- amorphous InGaZnO4 (cooled at 270 K/ps), O atom (bonded to 1 Ga and 3 Zn at 1.97 to 2.03 Å), defect-free, quenched sample 4: HSE06 on r²SCAN geometries (remark: such values missed their lab check; a learned potential made the glass) quadrupole coupling C_Q of ¹⁷O -2.12 MHz